{"compound": "O vacancy with added S near the interface of orthorhombic Hf0.5Zr0.5O2(100) on amorphous SiO2", "system": "d = 0.3 Å from interface 1, in the o-Hf0.5Zr0.5O2 region", "method": "HISS", "remark": "one site in one model; the passivant doesn't stay bonded at the defect; the defect moves or rebonds away from this site; includes a wider rearrangement of the stack; its depth differs with its charge; the same calculation in HSE06 missed its lab check", "Fermi energy, from the orthorhombic Hf0.5Zr0.5O2 VBM, at which charge states +5 and +4 are equally stable [eV]": 2.32}
{"compound": "an O vacancy with added H near the interface of orthorhombic Hf0.5Zr0.5O2(100) on amorphous Al2O3", "system": "0.0 Å into the amorphous Al2O3 from interface 1", "method": "HISS", "remark": "one site in one model; the same calculation in HSE06 missed its lab check", "Fermi energy, from the orthorhombic Hf0.5Zr0.5O2 VBM, at which charge states +1 and -1 are equally stable [eV]": 5.81}